Task: estimate the DD-PBE0 result for V_O in amorphous In-Sn-Zn-O (In:Sn:Zn = 1:1:1 at. ratio) (remark: a learned potential made the glass; not checked against measurements).
Answer: standard deviation over sites of the lowest single-hop vacancy migration barrier, charge +2 0.32 eV

Task: estimate the r²SCAN+rVV10 result for Sr/Ta co-substituted Pca2₁ Hf0.5Zr0.5O2 (Sr on 6.25% of cation sites, Ta on 12.5% of cation sites) (zero stress, single Hf13Zr13Ta4Sr2O64 SQS, single domain, axis 1 ∥ long axis, axis 3 ∥ P (fluorite reference)) (remark: not checked against measurements).
Answer: elastic constant C44 82 GPa, elastic constant C55 76 GPa and elastic constant C66 110 GPa

Q: What does HSE06 give for Mn on Ga's site in β-Ga2O3 (C2/m) (charge -1, spin 5/2, on the Ga site with 6 O at a mean 2.00 Å, about Cs symmetry, nucleus: O with 2 Ga at 1.80 to 1.89 Å and 1 Mn at 2.09 Å, 2.09 Å from the atom with the most spin, mean of 2 alike)?
A: The smallest-magnitude principal value of the ¹⁷O hyperfine tensor is -6.95 MHz, the intermediate-magnitude principal value of the ¹⁷O hyperfine tensor is -7.72 MHz, the largest-magnitude principal value of the ¹⁷O hyperfine tensor is -10.6 MHz and the core contribution to the ¹⁷O Fermi contact term is 0.89 MHz.

Task: estimate the r²SCAN+rVV10 result for an F atom (bonded to Mg of the surface; one of 2 alike) of reacted NF3 (split into FN (on Mg and O) and 2 × F (on Mg)) on clean MgO(100) slab (adsorbed at an areal density of 0.71/nm²) (remark: other products may be lower).
Answer: length of the F-Mg bond to the substrate 1.90 Å and height along the surface normal, measured from the adsorbate-free slab's topmost heavy atom 2.1 Å

Task: estimate the PBE0-D3(BJ)//ωB97X-D3(BJ) result for an intermediate of the gas-phase protolysis Pt(OH)F5 + H2O → Pt(OH)2F4 + HF (triplet, whose only reacting bonds are the old Pt-F and the new H-F) (remark: not checked against measurements; strong spin-orbit coupling is left out).
Answer: relative enthalpy at 298 K (vs. separated reactants) 35.0 kJ/mol

Task: estimate the optB86b-vdW on r²SCAN geometries result for Sb migration by the vacancy mechanism in TaC (Fm-3m) (on Ta's site, paired with a vacancy of Ta) (remark: the same calculation in r2SCAN missed its lab check).
Answer: E_a for diffusion at constant c_v 5.12 eV

Q: What does ωB97M-V/C-PCM//B3LYP-D4 give for Si–O bond cleavage in the low-k organosilicate cluster model Si(CH3)(OH)2–OSi(OH)3 by HF with HCl in aqueous solution (with 3 extra water molecules treated explicitly, 1 mol L⁻¹ preassembled etchant, via an associative pathway) (remark: this method missed its lab check)?
A: The free energy of activation ΔG_act (25 °C, max. rise from reactants or any prior minimum) is 42.8 kJ/mol and the common logarithm of the transition-state theory (TST) rate per bond per second with 1 molar pre-associated etchant at 25 °C is 5.3.

Task: estimate the transition-state theory on RPBE with r²SCAN+rVV10's prefactor result for a single Pt adatom at an A step (with a square microfacet) of Cu(111) (remark: the same calculation in r2SCAN+rVV10 missed its lab check on barriers; the adatom is metastable, as it's lower once it enters or rearranges the surface; only a scale, as the barrier is under 3 kT).
Answer: adatom jump rate per path on the terrace at 25 °C 6.9e+10 s⁻¹, adatom jump rate per path on the terrace at 100 °C 1.2e+11 s⁻¹, adatom jump rate per path on the terrace at 250 °C 2.5e+11 s⁻¹ and adatom jump rate per path on the terrace at 400 °C 3.6e+11 s⁻¹